First-principles data

When the reaction Mo(PF3)5* → Mo(PF3)4* + PF3* on Mo/N-terminated β-Mo2N(001) is calculated with harmonic transition-state theory on RPBE//rev-vdW-DF2 (remark: the path may rise further; a lower path, on which other bonds change too, may exist; only an estimate, as no saddle converged), the log10 of the forward rate constant in s⁻¹ (200 °C) is 2.9, the log10 of the forward rate constant in s⁻¹ (300 °C) is 4.6, the log10 of the forward rate constant in s⁻¹ (400 °C) is 5.7 and the log10 of the backward rate constant in s⁻¹ (300 °C, per site at unit coverages) is -8.6.
When H2O* → OH* + H* on Ir(111) at an hfac precoverage of 1.9 nm⁻² (1.61 nm² cell, hfac: hexafluoroacetylacetonate) is calculated with harmonic transition-state theory on optB88-vdW//rev-vdW-DF2 (remark: the same calculation in rev-vdW-DF2 missed its lab check on clean surfaces' barriers; the layer rearranges into a higher form than its reference, and a lower one may exist), the log10 of the forward rate constant in s⁻¹ (200 °C) is 3.1, the log10 of the forward rate constant in s⁻¹ (300 °C) is 4.8, the log10 of the forward rate constant in s⁻¹ (400 °C) is 6.1 and the log10 of the backward rate constant in s⁻¹ (300 °C, per site at unit coverages) is 8.2.
When *Rh(CH2CHCH2)3 + *O → *Rh(CH2CHCH2)2(CH2CHCH) + *OH on Rh(111) is calculated with harmonic transition-state theory on rev-vdW-DF2 (remark: this method missed its lab check on barriers; a lower path, on which other bonds change too, may exist; the barrier may be far too high, as the path may not begin at the reactant's lowest pose), the log10 of the forward rate constant in s⁻¹ (200 °C, per site at unit coverages) is 0.0, the log10 of the forward rate constant in s⁻¹ (300 °C, per site at unit coverages) is 2.3 and the log10 of the forward rate constant in s⁻¹ (400 °C, per site at unit coverages) is 4.0.
We ran harmonic transition-state theory on optB88-vdW//rev-vdW-DF2 on the reaction Al(dmap)(CH3)* → Al(dmap)* + CH3* on Al-terminated NiAl(100) (dmap: 1-dimethylamino-2-propoxide) (remark: the same calculation in rev-vdW-DF2 missed its lab check on barriers; no saddle was found on the path) and found that its log10 of the forward rate constant in s⁻¹ (200 °C) is 9.9, its log10 of the forward rate constant in s⁻¹ (300 °C) is 10.5, its log10 of the forward rate constant in s⁻¹ (400 °C) is 10.9 and its log10 of the backward rate constant in s⁻¹ (300 °C, per site at unit coverages) is 6.6.
We ran harmonic transition-state theory on optB88-vdW//rev-vdW-DF2 on the reaction Hf(NH2)Br2* → Hf(HBr)(NH)Br* on Hf/N-terminated HfN(100) (remark: the same calculation in rev-vdW-DF2 missed its lab check on barriers; the path's real top is probably higher; probably too high; only an estimate, as no saddle converged) and found that its log10 of the forward rate constant in s⁻¹ (200 °C) is -8.3, its log10 of the forward rate constant in s⁻¹ (300 °C) is -4.3, its log10 of the forward rate constant in s⁻¹ (400 °C) is -1.5 and its log10 of the backward rate constant in s⁻¹ (300 °C) is 13.1.
We ran harmonic transition-state theory on optB88-vdW//rev-vdW-DF2 on the reaction RuCl2(CO)3* → RuCl(CO)3* + Cl* on Al-terminated RuAl(100) precovered with 5.6 CH3 per nm² (1.07 nm² cell) (remark: the same calculation in rev-vdW-DF2 missed its lab check on clean surfaces' barriers; the layer rearranges into a higher form than its reference, and a lower one may exist; may be too fast, as any rise to the separated fragments isn't counted) and found that its log10 of the forward rate constant in s⁻¹ (200 °C) is 7.2, its log10 of the forward rate constant in s⁻¹ (300 °C) is 8.2 and its log10 of the forward rate constant in s⁻¹ (400 °C) is 8.8.
When the reaction Ru(CH3)Cp(CO)2* → Ru(CH2)Cp(CO)2* + H* on Ru(0001) precovered with 10.1 O per nm² (1.59 nm² cell) is calculated with harmonic transition-state theory on RPBE//rev-vdW-DF2 (remark: may be too fast, as any rise to the separated fragments isn't counted; the reactant is unbound in this method, so this means little), the log10 of the forward rate constant in s⁻¹ (200 °C) is 11.8, the log10 of the forward rate constant in s⁻¹ (300 °C) is 12.4 and the log10 of the forward rate constant in s⁻¹ (400 °C) is 12.8.
When the NiSi(010) surface step CH3C(CH2)NCH2(ad) → CH3C(CH2)NCH(ad) + H(ad) (Ni/Si-terminated, cell edges b < a < c) is calculated with harmonic transition-state theory on RPBE//rev-vdW-DF2, the log10 of the forward rate constant in s⁻¹ (200 °C) is -2.6, the log10 of the forward rate constant in s⁻¹ (300 °C) is 0.2, the log10 of the forward rate constant in s⁻¹ (400 °C) is 2.1, the log10 of the backward rate constant in s⁻¹ (300 °C, per site at unit coverages) is 5.3 and the log10 of the reaction probability per collision from the gas (300 °C) is -1.0.
We ran harmonic transition-state theory on RPBE//rev-vdW-DF2 on the splitting of surface-bound Ta(CH3O)5(NH3) into surface-bound Ta(CH3O)4(NH3) and CH3O on the nitrogen-terminated (10-11) face of the epsilon phase of TaN (remark: the barrier may be too low, as DFT didn't follow the whole path) and found that its log10 of the forward rate constant in s⁻¹ (200 °C) is 13.0, its log10 of the forward rate constant in s⁻¹ (300 °C) is 13.1, its log10 of the forward rate constant in s⁻¹ (400 °C) is 13.1 and its log10 of the backward rate constant in s⁻¹ (300 °C, per site at unit coverages) is -0.2.
We ran harmonic transition-state theory on rev-vdW-DF2 on the step MoF6* + Al* → MoF5* + AlF* on Mo(110) with a preadsorbed Al coverage of 14.3 nm⁻² (1.12 nm² cell) (remark: this method missed its lab check on clean surfaces' barriers; an adsorbed state may be short-lived; the path may rise further; only an estimate, as no saddle converged; may be too fast, as any rise to the separated fragments isn't counted) and found that its log10 of the forward rate constant in s⁻¹ (200 °C, per site at unit coverages) is 8.3, its log10 of the forward rate constant in s⁻¹ (300 °C, per site at unit coverages) is 8.9 and its log10 of the forward rate constant in s⁻¹ (400 °C, per site at unit coverages) is 9.4.
We ran harmonic transition-state theory on r2SCAN+rVV10//rev-vdW-DF2 on the reaction Ti(CH3NCH2)(N(CH3)2)Cl2* → Ti(N(CH3)2)Cl2* + CH3NCH2* on Si/Ti-terminated Ti5Si3(0001) (remark: the same calculation in rev-vdW-DF2 missed its lab check on barriers; run without spin, with rev-vdW-DF2's change with spin added; the program warned about an electronic state) and found that its log10 of the forward rate constant in s⁻¹ (200 °C) is 11.8, its log10 of the forward rate constant in s⁻¹ (300 °C) is 11.9, its log10 of the forward rate constant in s⁻¹ (400 °C) is 12.1 and its log10 of the backward rate constant in s⁻¹ (300 °C, per site at unit coverages) is 1.6.
We ran harmonic transition-state theory on rev-vdW-DF2 on SiFCH3(ads) → CH3(ads) + SiF(ads) on HfSi(210) (Si termination, cell axes b < c < a) (remark: this method missed its lab check on barriers) and found that its log10 of the forward rate constant in s⁻¹ (200 °C) is -0.8, its log10 of the forward rate constant in s⁻¹ (300 °C) is 1.6, its log10 of the forward rate constant in s⁻¹ (400 °C) is 3.4 and its log10 of the backward rate constant in s⁻¹ (300 °C, per site at unit coverages) is 9.7.
We ran harmonic transition-state theory on RPBE//rev-vdW-DF2 on scission of SiH3N(CH3)2* into N(CH3)2* and SiH3* on Si-terminated TiSi2 (111) in the C54 structure, precovered with 8.8 Br atoms per nm² (1.36 nm² cell) (remark: the surface itself rearranges; an adsorbed state may be short-lived; it may split as it lands; the layer has a lower arrangement that the search missed; the layer rearranges into a higher form than its reference, and a lower one may exist; the search may have missed a lower arrangement of the layer; may include a further rebuilding of the surface; the layer is metastable; only an estimate, as no saddle converged; may be too fast, as any rise to the separated fragments isn't counted; the reactant is unbound in this method, so this means little) and found that its log10 of the forward rate constant in s⁻¹ (200 °C) is -28.0, its log10 of the forward rate constant in s⁻¹ (300 °C) is -21.5 and its log10 of the forward rate constant in s⁻¹ (400 °C) is -16.8.
When AlH2(N(CH3)3)(ads) → AlH(N(CH3)3)(ads) + H(ads) on Pt(111) is calculated with harmonic transition-state theory on RPBE//rev-vdW-DF2 (remark: a pose with a barely broken bond is lower; the path may rise further; only an estimate, as no saddle converged), the log10 of the forward rate constant in s⁻¹ (200 °C) is 9.7, the log10 of the forward rate constant in s⁻¹ (300 °C) is 10.2, the log10 of the forward rate constant in s⁻¹ (400 °C) is 10.6 and the log10 of the backward rate constant in s⁻¹ (300 °C, per site at unit coverages) is -16.5.
When the reaction C2H2* → 2 CH* on Ru/Si-terminated CsCl-type RuSi(110) precovered with 14.4 Si per nm² (0.97 nm² cell) is calculated with harmonic transition-state theory on RPBE//rev-vdW-DF2 (remark: the surface itself rearranges; an adsorbed state may be short-lived; the barrier may be too high, as the path starts above the reactants' lowest state), the log10 of the forward rate constant in s⁻¹ (200 °C) is -6.4, the log10 of the forward rate constant in s⁻¹ (300 °C) is -2.9, the log10 of the forward rate constant in s⁻¹ (400 °C) is -0.5 and the log10 of the backward rate constant in s⁻¹ (300 °C, per site at unit coverages) is -12.1.
When the reaction Cu(acac)* → Cu* + acac* on Al/Cu-terminated θ-CuAl2(101) (acac: acetylacetonate) is calculated with harmonic transition-state theory on rev-vdW-DF2 (remark: this method missed its lab check on barriers; the surface itself rearranges; no saddle, as the path falls straight to the products), the log10 of the forward rate constant in s⁻¹ (200 °C) is 13.0, the log10 of the forward rate constant in s⁻¹ (300 °C) is 13.0, the log10 of the forward rate constant in s⁻¹ (400 °C) is 12.9 and the log10 of the backward rate constant in s⁻¹ (300 °C, per site at unit coverages) is 11.1.